Computed values

| Formula | Space group | Functional | Bulk modulus B [GPa] |
|---|---|---|---|
| NaAlSiSe4 | I-4 | HSE12 | 25 |
| Nb2PdSi2 | Immm | PET-OMAD-S (machine-learned potential) | 181 |
| ordered Ge$_{0.5}$Sn$_{0.5}$S$_{2}$ | I-4, tetragonal | DFT-PBEsol | 17 |
| Mg$_{3}$Cd$_{4}$Se$_{2}$Te$_{5}$ | R3m, rhombohedral | DFT-PBEsol | 41 |
| AlRhRuMo$_{5}$ | Pmm2, orthorhombic | DFT-PBEsol | 268 |
| ScHf$_{3}$N | Cmcm, orthorhombic | PET-OMAD-S (machine-learned potential) | 106 |
| WNbAs2P2 | Cm | PET-OMAD-S (machine-learned potential) | 151 |
| ZnCo$_{2}$Fe | Fm-3m, cubic | PET-OMat-S (machine-learned potential) | 173 |
| AgLaMg$_{2}$ | F-43m, cubic | DFT (r2SCAN) | 48 |
| NaHSe | P2$_{1}$/m, monoclinic | DFT-PBEsol | 20 |
| ZnPb$_{2}$SSe$_{2}$ | Imm2, orthorhombic | MACE-MPA-0 (machine-learned potential) | 18 |
| AlRhRuTi | F-43m, cubic | PET-OMAD-S (machine-learned potential) | 206 |